Computed values

ScB2 on Ge(001) was studied in r2SCAN with HSE06 band edges (remark: this method failed its lab check), where its electron Schottky barrier equals 0.52 eV and its hole Schottky barrier equals 0.14 eV.
a GaN channel with an AlBO3 dielectric was studied in r2SCAN with hybrid band edges (remark: a learned potential made the glass; this method failed a lab check: barrier for electrons), where its CBO (AlBO3 minus GaN) equals 3.59 eV.
GaN(000-1) contacted by TaPt3 was studied in r2SCAN with HSE06 band edges (remark: this method failed its lab check), where its electron Schottky barrier equals 1.03 eV and its hole Schottky barrier equals 2.12 eV.
Within DFT-r2SCAN, the Si0.5Ge0.5/Si(110) heterostructure with an interfacial Ge or Si atom replaced by Be (1.19×10¹⁴ atoms/cm²) (remark: the alloy is an ordered stand-in) is found to have an impurity energy at the interface relative to the Si interior of -0.58 eV, a dopant energy at the interface relative to that in bulk Si0.5Ge0.5 of 0.08 eV and a transfer energy from bulk Si to bulk Si0.5Ge0.5 of -0.66 eV.
P63/mmc ScAl3C3(0001) on P63mc ZnO(0001)A was studied in r2SCAN+rVV10, where its work of separation equals 4.14 J m⁻², its minimum distance across the interface d_min equals 1.99 Å and its interface dipole Δ equals -1.62 eV.
monoclinic Gd3BiO3(100) on an orthorhombic SiB3(110) substrate was studied in r2SCAN+rVV10 with HSE06 band edges (remark: 4f levels left out), where its valence band offset Ev(Gd3BiO3) − Ev(SiB3) equals 1.54 eV and its conduction band offset Ec(Gd3BiO3) − Ec(SiB3) equals -0.03 eV.
Within r2SCAN+rVV10 with HSE06 band edges, a W(110) contact to 1L-PtSe2 (remark: the sheet didn't stay whole; this method failed a lab check: a barrier's change between two contacts, against spectra) is found to have an electron Schottky barrier of 1.18 eV and a hole Schottky barrier of 0.561 eV.
tetragonal La2O2Te(101) on a tetragonal SnO2(110) substrate was studied in r2SCAN+rVV10 with HSE06 band edges, where its valence band offset Ev(La2O2Te) − Ev(SnO2) equals 3.49 eV and its conduction band offset Ec(La2O2Te) − Ec(SnO2) equals 3.26 eV.